DFT results

Crystal, Symmetry, System, Functional, Remark, Result, expt.
Li2GeSSe2, "Cmc21, orthorhombic", -, r2SCAN, -, electron effective mass 0.68 m0, -
intermetallic VRu2, "Immm, orthorhombic", -, r2SCAN, -, lowest optical phonon frequency at Γ (imaginary shown as negative) 81.41 cm-1, -
Cs3FBr2, "P-3m1, trigonal", -, SevenNet-0 (machine-learned potential), -, ΔHf -2.10 eV/atom, -
indium telluride In2Te, "R-3m, rhombohedral", -, LDA, -, V/N 28.6 Å³ per atom, -
Sc4P3N, "Pm-3m, cubic", -, HSE06, -, Hill shear modulus 83.62 GPa; Young's modulus (Voigt–Reuss–Hill average) 202.1 GPa; frequency of the highest optical mode at Γ in the computed cell 387.6 cm-1; polycrystalline Poisson's ratio ν (Hill average) 0.208; longitudinal sound velocity vl (polycrystalline) 8.043 km s⁻¹; polycrystalline transverse sound velocity 4.883 km s⁻¹, -
intermetallic ZrGa2Al, "P4/mmm, tetragonal", -, MS-B86bl, -, ΔHf -0.51 eV/atom, -
bixbyite gallium(III) oxide, -, at 4.5 gigapascals, HSE06, -, calculated minimum direct band gap 4.633 eV, "Ga2O3 (β, C2/m) at ambient pressure: smallest direct gap = 4.9 eV (ARPES)"
iron lead silicide Fe6PbSi, "P4/mmm, tetragonal", -, PBEsol+SOC, -, N(E) within ~0.2 eV of EF 0.792 states/eV per atom; largest atomic spin magnetic moment 2.626 Bohr magnetons; largest magnitude of the atomic orbital moment μL 0.075 Bohr magnetons, -
intermetallic MoAl2Cu, "Pmmm, orthorhombic", -, PBEsol, without LO-TO splitting, highest Γ-point phonon frequency 325 cm-1, -
Rb2Sb2STe3, P1, -, PBEsol, -, bulk modulus 12 GPa, -
intermetallic PdCuZn, "I4mm, tetragonal", -, HSE06, doubtful: it relaxed to a cell whose proportions differ from the given one's by over 8%, calculated energy band gap 0.00 eV, -
ZnMg3RbPAs2, "Pmm2, orthorhombic", -, PET-OMat-S+D3(BJ) (machine-learned potential), without LO-TO splitting, highest Γ-point phonon frequency 332 cm-1, -